Simulation summary

compound  symmetry  system  functional  remark  E$_{form}$ [eV per atom]  measured
ordered In$_{0.5}$Ga$_{0.5}$P  Cm  -  revPBE+D3(BJ)  -  -0.29  -
TiMo2ReS8  Pmm2, #25  -  PBE  doubtful: it includes the strain energy of another functional's geometry  -0.78  -
Ti2SiO6  C2  -  MACE-MPA-0 (machine-learned potential)  -  -3.09  -
Ge2SeS3  P1  -  MACE-MPA-0 (machine-learned potential)  doubtful: it relaxed to a cell whose proportions differ from the given one's by over 8%  -0.32  -
Al$_{7}$P$_{4}$As$_{3}$  R3m  -  PBE  -  -0.56  -
NaPb$_{3}$  Pm$\bar{3}$m  -  PET-OMAD-S (machine-learned potential)  -  -0.13  -
ordered AlP$_{0.5}$Sb$_{0.5}$  Pm  -  r2SCAN  -  -0.44  -
Zn$_{2}$Cd$_{6}$S$_{3}$Se$_{5}$  Cm  -  PBE  -  -0.64  -
PdTe$_{2}$  P$\bar{3}$m1  -  PET-MAD-S 1.6 (machine-learned potential)  -  -0.35  formation enthalpy = -75.75 kJ/mol, or -0.2617 eV/atom (298.15 K, solution calorimetry)
CaMg$_{3}$F$_{8}$  Pm$\bar{3}$m  -  PET-MAD-S 1.6 (machine-learned potential)  -  -3.80  -
half-Heusler TiPtGe  F$\bar{4}$3m  -  PET-OMAD-S (machine-learned potential)  -  -0.90  -
CaTiN2  I-42d  -  PBEsol  -  -1.46  -
ZrSe3  P21/m  sheet, 1 layer  PET-OMAD-S (machine-learned potential)  doubtful: it includes the strain energy of another functional's geometry  -1.09  -
LiAl$_{5}$O$_{8}$  Pmna  -  PBEsol  -  -3.01  -
Ga2AlAs3  Imm2  -  r2SCAN+D3(BJ)-ATM  -  -0.50  -
ordered Sn$_{0.625}$Si$_{0.375}$  P$\bar{4}$3m  -  r2SCAN  -  0.14  -
orthorhombic PVO$_{4}$  Cmcm  -  revTPSS  not the ground state; doubtful: it includes the strain energy of another functional's geometry  -2.23  -
HfZr2TiTe8  P2/m  -  PBE+D3(BJ)  -  -0.82  -
ZrTiSe4  P2/m  sheet, 1 layer  PBE+D3(BJ)  -  -1.10  -
cubic Rb$_{2}$TeBr$_{6}$  -  -  PBE  -  -1.15  -
AuAlAsBr  Cc  -  PBEsol  -  -0.36  -
alpha-WP$_{2}$  -  -  PBEsol  -  -0.48  -
Mg$_{2}$SO  P4/mmm  -  PBE+D3(BJ)  doubtful: it includes the strain energy of another functional's geometry  -1.85  -
Pb2Si2Ge3C  Fmm2  -  PBEsol  -  0.43  -